{"formula": "the fifth transition state in the aqueous cleavage of the Si-N bond of SiF3-NHSiH3 (a cluster model of silicon nitride) by H2F3⁻", "case": "3 further explicit waters, etchant at 1 mol/L, associative path; at this point: Si-N breaks", "xc": "B3LYP-D4/C-PCM", "internuclear distance of the scissile Si–N bond to the leaving group [angstrom]": 3.138, "magnitude of the imaginary vibrational frequency [cm-1]": 69}
{"formula": "Rh", "sg": "Fm-3m", "case": "Co on Rh's site", "xc": "DFT (PBEsol)", "μ_Co of the defect atom (local, > 0 if aligned with the cell moment) [Bohr magnetons]": 1.59}
{"formula": "cubic elemental silicon", "sg": "Fd-3m, cubic", "case": "interstitial F at the Frank partial of interstitial type, Burgers vector 1/3⟨111⟩, line along ⟨110⟩, fault plane (111), core structure: 5/7 ring, with every atom fourfold, one defect per 15.4 Å of line", "xc": "DFT (r2SCAN)", "remark": "this method missed its lab check", "segregation energy to the dislocation with EF at VBM + 0.16 eV, sign chosen so that positive means attraction [eV]": 1.19, "segregation energy to the dislocation with EF at VBM + 0.42 eV, sign chosen so that positive means attraction [eV]": 1.19}
{"formula": "aqueous reaction between HF and SiH3-Br that breaks the Si–Br bond", "case": "extra explicit waters: 3, etchant: 1 M, mechanism: direct (no adduct), path: alternative to the lowest found", "xc": "PBE0-D3(BJ)/SMD//B3LYP-D4", "remark": "this method missed its lab check", "largest free energy barrier at 25 °C measured from the reactants or any preceding minimum [kJ mol⁻¹]": 29.1}
{"formula": "reaction Al(CH3CH(CH2)CH3)(CH2CHCH2)* → Al(CH2CHCH2)* + CH3CH(CH2)CH3* on Al/Rh-terminated RhAl(110)", "xc": "optB88-vdW//rev-vdW-DF2", "remark": "the same calculation in rev-vdW-DF2 missed its lab check", "ETS − EIS, with the adsorbed reactant as initial state [eV]": 0.84}
{"formula": "pristine ruthenium (0001) substrate", "case": "N atom (in C10H24N3W; bonded to 2 C and W) of reacted W(NtBu)2(NMe2)2 (split into C10H24N3W (on Ru) and C2H6N (on Ru)), 0.63 nm⁻² coverage", "xc": "PBEsol ΔSCF on r²SCAN+rVV10 geometries", "remark": "not checked against measurements; other products may be lower", "core-level N 1s binding-energy shift (relative to N bonded to 2 C and W in gaseous W(NtBu)2(NMe2)2, after adding the adsorbate-free surface's work function) [eV]": 0.02}
{"formula": "HfF4 adsorbed on hydroxylated m-HfO2(-111), 2.3 terminal + 2.3 bridging OH nm⁻²", "case": "not dissociated, surface concentration 0.76E14 cm-2", "xc": "HSE06-D3//r²SCAN+rVV10", "remark": "not checked against measurements", "electronic adsorption energy ΔE_ads, exothermic negative [eV]": -3.56}
{"formula": "A-lanthanum sesquioxide", "case": "lanthanum-site titanium (Ti(La))", "xc": "r²SCAN with HSE06 band edges", "remark": "less sure for a partly filled d or f shell; r2SCAN misplaces the host's 4f levels; a charge may not be stable; the host's gap may be too narrow; this method missed its lab check", "(0/−1) level relative to the valence band maximum [eV]": 4.59, "(0/−1) level's depth below the conduction band minimum [eV]": 0.70, "(−1/−2) level relative to the valence band maximum [eV]": 4.81, "(−1/−2) level's depth below the conduction band minimum [eV]": 0.47}
{"formula": "layered hexagonal (held flat) AlN with Mg on 4.17% of the cation sites and V on 2.08% of the cation sites", "case": "stress-free, one quasi-random Al45Mg2VN48 cell", "xc": "DFT (PBEsol)", "remark": "the same calculation in HSE06 missed its lab check", "computed energy band gap (counting any defect levels) [eV]": 0.60}
{"formula": "hydrogenated amorphous silicon nitride (SiN:H) with 20% H (modelled as Si44N62H26)", "case": "one NO molecule, at one cell's bottleneck, in a ring of 9 Si and 9 N atoms, centred 1.69 Å from the nearest atom of the undisturbed glass, closest contact O to H 1.93 Å", "xc": "rev-vdW-DF2 on r²SCAN+rVV10 geometries", "remark": "not checked against measurements; the glass is a bond-switching model; the search can miss sites where the gas takes an electron or reacts; for the intact gas, which may also react with the glass", "bottleneck energy of the easiest permeation path through the glass, relative to the permeant in vacuum [eV]": 0.62}
{"formula": "gas-phase reaction Al(CH3)2I → Al(CH2)I + CH4", "xc": "r²SCAN-D4//PBE0-D3(BJ)", "remark": "the same calculation in ωB97M-V missed its lab check on main-group barriers", "single-step activation enthalpy at 298 K [kJ mol⁻¹]": 313.4}
{"formula": "α-cristobalite SiO2(101) with 4.9 single silanols per nm²", "case": "C atom (in C6H16HfN2; bonded to 2 H, N and C; one of 2 alike) of the adsorbed product of the step O-H* + O-Hf(NEtMe)3* → (O)2Hf(NEtMe)2* + HNEtMe (earlier: Hf(NEtMe)4 binds at O-H and loses NEtMe as HNEtMe), coverage 0.61 per nm²", "xc": "r²SCAN ΔSCF on r²SCAN+rVV10 geometries", "remark": "not checked against measurements; the product may have lower forms", "C 1s binding energy shift relative to C bonded to 2 H, N and C in gas-phase Hf(NEtMe)4 [eV]": 0.33, "initial-state part of the C 1s shift (relative to C bonded to 2 H, N and C in gaseous Hf(NEtMe)4) [eV]": 0.75, "final-state (screening) part of the C 1s shift (relative to C bonded to 2 H, N and C in gaseous Hf(NEtMe)4) [eV]": -0.42}
{"formula": "SiH2Cl adsorbed on Si-terminated tetragonal MoSi2(112) precovered with 4.0 N(CH3)2 per nm²", "case": "lateral cell area: 1.24 nm²", "xc": "rev-vdW-DF2", "shortest bond between an Si atom of the adsorbate and an Si atom of the surface [angstrom]": 2.37, "longest Si-H bond length in the adsorbate [angstrom]": 1.50, "Si–Cl bond length in the adsorbate [angstrom]": 2.12}
{"formula": "amorphous indium gallium zinc oxide with an atomic ratio of In:Ga:Zn = 3:1:1", "case": "O atom (bonded to 4 In; 3.57 Å from the defect) at an O vacancy holding one H (charge -1; as H on metal; the missing O was bonded to 3 In and 1 Ga; nearest metals Ga at 1.4 Å, In at 2.0 Å, In at 2.5 Å, In at 3.6 Å and Ga at 3.9 Å)", "xc": "DFT (r2SCAN)", "remark": "such values missed their lab check; a learned potential made the glass; metals trap two of the electrons, and in HSE06 such forms are almost never as stable as charge +1", "electric quadrupole coupling constant C_Q of the O-17 nucleus [MHz]": -2.14, "asymmetry parameter η of the electric field gradient tensor": 0.87}
{"formula": "H interstitial defect in a low-density amorphous InGaZnO4 network (5.53 g cm⁻³)", "case": "sample #2, 168 atoms", "xc": "DFT (r2SCAN)", "remark": "a learned potential made the glass; not checked against measurements; the RPA puts such levels lower in energy", "thermodynamic transition level (+1/-1) below EC (most favorable site per charge state, only hydride configurations at q = -1) [eV]": -1.03}
{"formula": "gas-phase dissociation PH2(OSiMe3) → PH(OSiMe3) + H", "xc": "ωB97M-V//ωB97X-D3(BJ)", "remark": "not checked against measurements", "BDE(0 K) [eV]": 3.25}